InK3P2 (space group Ibam) by r2SCAN+rVV10 => volume 31 Å³ per atom
AuAgTe (space group C222) by r2SCAN+rVV10 => energy of formation 0.0 eV per atom
CuScTe2 (space group P3m1) by HSE06 hybrid DFT => calculated band gap 1.0 eV
Mg4RhPd3 (space group Im-3m) by r2SCAN meta-GGA => calculated band gap 0.0 eV